Computed values

Task: estimate the DFT-r2SCAN result for Au4PdBa8 (R-3m, #166).
Answer: colour CIELAB (L*) 81, colour CIELAB (a*) -7, colour CIELAB (b*) 14 and colour CIELAB (C*) 16

Q: What does r2SCAN+U give for SnCr2SrO6 (R3, #146)?
A: The elastic constant (C15) is 7.7 GPa.

Task: estimate the DFT-r2SCAN result for Zn4AuPt2 (Cmmm, #65).
Answer: interband ε2 (0.5 eV) 52, interband ε2 (0.75 eV) 38, interband ε2 (1 eV) 31, interband ε2 (1.25 eV) 26, interband ε2 (1.5 eV) 18 and interband ε2 (2 eV) 13

Task: estimate the r2SCAN+rVV10 result for Tl2Np2PuS6 (C2/m).
Answer: states at the Fermi level per eV per atom of its element (S 3p) 0.065

Q: What does r2SCAN+U+rVV10 give for α-VO(SO4) (P4/n)?
A: The mean Bader charge (V) is 2.20 e, the mean Bader charge (S) is 4.12 e and the mean Bader charge (O) is -1.26 e.

Task: estimate the DFT-r2SCAN result for Zn2IrMn (I4/mmm, #139).
Answer: interband ε2 (3 eV) 14 and interband ε2 (5 eV) 7.7

Task: estimate the DFT-r2SCAN result for SrLaIn6 (Pmm2).
Answer: absorption of a small sphere in water (400 to 700 nm) 13 μm²/μm³ and absorption of a small sphere in water (700 to 1350 nm) 3.5 μm²/μm³

Task: estimate the DFT-r2SCAN result for CoMo2S4 (C2/c).
Answer: shear modulus 63.2 GPa, Young's modulus 157 GPa, Poisson ratio 0.25, density 5.59 g/cm³, hydrostatic bulk modulus 100 GPa and universal anisotropy index 0.64

Task: estimate the DFT-r2SCAN result for NbV6Mo (Amm2).
Answer: nearest neighbours (V–Mo) 2.59 Å, nearest neighbours (V–V) 2.59 Å and nearest neighbours (Nb–V) 2.60 Å

Task: estimate the DFT-r2SCAN result for Cd3AgPS6 (Cc, #9).
Answer: mean Bader basin volume (Ag) 21.5 Å³, mean Bader basin volume (Cd) 19.5 Å³, mean Bader basin volume (P) 10.1 Å³ and mean Bader basin volume (S) 27.7 Å³

Task: estimate the DFT-r2SCAN result for ZnZrMg (I4mm, #107).
Answer: width of hyperbolic range 0.00 eV and mean interband ε2 from 800 to 2500 nm 36

Task: estimate the DFT-r2SCAN result for AuCuRhLa2 (P21/m, #11).
Answer: states at the Fermi level 0.68 per eV per atom